Computed values

Task: estimate the DFT-r2SCAN result for Mg2SnGeP4 (space group I-4) (at 600 K).
Answer: wavenumber below which vibrational modes carry 50% of the heat current 51 cm⁻¹ and wavenumber below which vibrational modes carry 90% of the heat current 133 cm⁻¹

Q: What does DFT-r2SCAN give for Co3NiSi8 (space group Pm-3m) (at 300 K)?
A: The wavenumber below which vibrational modes carry 50% of the heat current is 131 cm⁻¹ and the wavenumber below which vibrational modes carry 90% of the heat current is 290 cm⁻¹.

Task: estimate the r2SCAN+U result for CdCo2F8Zn (space group Cmmm) (T = 300 K).
Answer: wavenumber below which vibrational modes carry 50% of the heat current 66 cm⁻¹ and wavenumber below which vibrational modes carry 90% of the heat current 202 cm⁻¹

Q: What does r2SCAN+U give for CoCrO4 (space group Cmcm) (T = 300 K)?
A: The wavenumber below which vibrational modes carry 50% of the heat current is 78 cm⁻¹ and the wavenumber below which vibrational modes carry 90% of the heat current is 183 cm⁻¹.

Q: What does r2SCAN+rVV10 give for VO(PO4) (space group P4/n) (at 300 K)?
A: The wavenumber below which vibrational modes carry 50% of the heat current is 117 cm⁻¹ and the wavenumber below which vibrational modes carry 90% of the heat current is 333 cm⁻¹.

Task: estimate the r2SCAN+U result for CoMnO6Sc2 (space group P21/c) (T = 600 K).
Answer: wavenumber below which vibrational modes carry 50% of the heat current 80 cm⁻¹ and wavenumber below which vibrational modes carry 90% of the heat current 373 cm⁻¹

Q: What does r2SCAN+U give for BaCaO9P2V (space group P21/c) (T = 300 K)?
A: The wavenumber below which vibrational modes carry 50% of the heat current is 51 cm⁻¹ and the wavenumber below which vibrational modes carry 90% of the heat current is 272 cm⁻¹.

Task: estimate the DFT-r2SCAN result for Gd6O12W (space group R-3) (T = 300 K).
Answer: wavenumber below which vibrational modes carry 50% of the heat current 49 cm⁻¹ and wavenumber below which vibrational modes carry 90% of the heat current 135 cm⁻¹

Task: estimate the DFT-r2SCAN result for K2ZnF4 (space group I4/mmm) (at 300 K).
Answer: wavenumber below which vibrational modes carry 50% of the heat current 62 cm⁻¹ and wavenumber below which vibrational modes carry 90% of the heat current 240 cm⁻¹

Q: What does DFT-r2SCAN give for RuSi2 (space group Cmce) (T = 600 K)?
A: The wavenumber below which vibrational modes carry 50% of the heat current is 98 cm⁻¹ and the wavenumber below which vibrational modes carry 90% of the heat current is 246 cm⁻¹.

Task: estimate the r2SCAN+rVV10 result for BaCaTe2 (space group R-3m) (T = 600 K).
Answer: wavenumber below which vibrational modes carry 50% of the heat current 47 cm⁻¹ and wavenumber below which vibrational modes carry 90% of the heat current 89 cm⁻¹

Task: estimate the DFT-r2SCAN result for S5U2Zr (space group Pnma) (T = 600 K).
Answer: wavenumber below which vibrational modes carry 50% of the heat current 36 cm⁻¹ and wavenumber below which vibrational modes carry 90% of the heat current 103 cm⁻¹

Task: estimate the DFT-r2SCAN result for LiTa3O8 (space group P21/c) (at 600 K).
Answer: wavenumber below which vibrational modes carry 50% of the heat current 45 cm⁻¹ and wavenumber below which vibrational modes carry 90% of the heat current 133 cm⁻¹

Q: What does DFT-r2SCAN give for AuGe4Rb3 (space group Pmmn) (T = 300 K)?
A: The wavenumber below which vibrational modes carry 50% of the heat current is 21 cm⁻¹ and the wavenumber below which vibrational modes carry 90% of the heat current is 54 cm⁻¹.

Task: estimate the r2SCAN+rVV10 result for O5V2 (space group C2/m) (T = 300 K).
Answer: wavenumber below which vibrational modes carry 50% of the heat current 77 cm⁻¹ and wavenumber below which vibrational modes carry 90% of the heat current 366 cm⁻¹

Q: What does r2SCAN+rVV10 give for CrCu2Se4 (space group I-42m) (T = 300 K)?
A: The wavenumber below which vibrational modes carry 50% of the heat current is 43 cm⁻¹ and the wavenumber below which vibrational modes carry 90% of the heat current is 98 cm⁻¹.

Task: estimate the DFT-r2SCAN result for Al2O4Zn spinel (T = 600 K).
Answer: wavenumber below which vibrational modes carry 50% of the heat current 106 cm⁻¹ and wavenumber below which vibrational modes carry 90% of the heat current 333 cm⁻¹

Task: estimate the DFT-r2SCAN result for O6RuScSr (space group P312) (T = 300 K).
Answer: wavenumber below which vibrational modes carry 50% of the heat current 53 cm⁻¹ and wavenumber below which vibrational modes carry 90% of the heat current 167 cm⁻¹

Task: estimate the r2SCAN+rVV10 result for CaTe4Y2 (space group P2/m) (T = 300 K).
Answer: wavenumber below which vibrational modes carry 50% of the heat current 46 cm⁻¹ and wavenumber below which vibrational modes carry 90% of the heat current 114 cm⁻¹

Q: What does DFT-r2SCAN give for Cr2HfS4 (space group C2/m) (T = 300 K)?
A: The wavenumber below which vibrational modes carry 50% of the heat current is 50 cm⁻¹ and the wavenumber below which vibrational modes carry 90% of the heat current is 133 cm⁻¹.

Q: What does DFT-r2SCAN give for six-layer hexagonal BaO3Ru (T = 600 K)?
A: The wavenumber below which vibrational modes carry 50% of the heat current is 61 cm⁻¹ and the wavenumber below which vibrational modes carry 90% of the heat current is 217 cm⁻¹.

Task: estimate the DFT-r2SCAN result for Cu2LuO4 (space group C2/c) (T = 600 K).
Answer: wavenumber below which vibrational modes carry 50% of the heat current 62 cm⁻¹ and wavenumber below which vibrational modes carry 90% of the heat current 187 cm⁻¹

Task: estimate the DFT-r2SCAN result for Cu3CrSe4 (space group P-43m) (at 300 K).
Answer: wavenumber below which vibrational modes carry 50% of the heat current 29 cm⁻¹ and wavenumber below which vibrational modes carry 90% of the heat current 62 cm⁻¹

Task: estimate the r2SCAN+rVV10 result for AsInSe (space group Pnma) (T = 300 K).
Answer: wavenumber below which vibrational modes carry 50% of the heat current 33 cm⁻¹ and wavenumber below which vibrational modes carry 90% of the heat current 88 cm⁻¹

Task: estimate the DFT-r2SCAN result for AuRhS2 (space group C2/c) (at 600 K).
Answer: wavenumber below which vibrational modes carry 50% of the heat current 82 cm⁻¹ and wavenumber below which vibrational modes carry 90% of the heat current 182 cm⁻¹

Q: What does DFT-r2SCAN give for BaO4W-II (T = 300 K)?
A: The wavenumber below which vibrational modes carry 50% of the heat current is 42 cm⁻¹ and the wavenumber below which vibrational modes carry 90% of the heat current is 315 cm⁻¹.

Q: What does DFT-r2SCAN give for Ni19Ge12 (space group C2) (at 300 K)?
A: The wavenumber below which vibrational modes carry 50% of the heat current is 49 cm⁻¹ and the wavenumber below which vibrational modes carry 90% of the heat current is 163 cm⁻¹.

Task: estimate the r2SCAN+U result for SrLaNiRuO6 (space group Pc) (at 300 K).
Answer: wavenumber below which vibrational modes carry 50% of the heat current 51 cm⁻¹ and wavenumber below which vibrational modes carry 90% of the heat current 171 cm⁻¹

Task: estimate the DFT-r2SCAN result for AlB2-type NbB2 (space group P6/mmm) (at 600 K).
Answer: wavenumber below which vibrational modes carry 50% of the heat current 151 cm⁻¹ and wavenumber below which vibrational modes carry 90% of the heat current 470 cm⁻¹

Q: What does DFT-r2SCAN give for GeMgO4Zn (space group P4122) (T = 300 K)?
A: The wavenumber below which vibrational modes carry 50% of the heat current is 74 cm⁻¹ and the wavenumber below which vibrational modes carry 90% of the heat current is 131 cm⁻¹.

Task: estimate the DFT-r2SCAN result for BCLi (space group P63/mmc) (T = 300 K).
Answer: wavenumber below which vibrational modes carry 50% of the heat current 255 cm⁻¹ and wavenumber below which vibrational modes carry 90% of the heat current 645 cm⁻¹

Task: estimate the DFT-r2SCAN result for MoO6Te (space group R-3) (T = 600 K).
Answer: wavenumber below which vibrational modes carry 50% of the heat current 97 cm⁻¹ and wavenumber below which vibrational modes carry 90% of the heat current 186 cm⁻¹